Computed values

r²SCAN run on TiVCu4Zn2 in P4/mmm finished: DOS at EF = 0.44 per eV per atom
r²SCAN run on YIr2Al5 in Immm, No. 71 finished: DOS at EF = 0.43 per eV per atom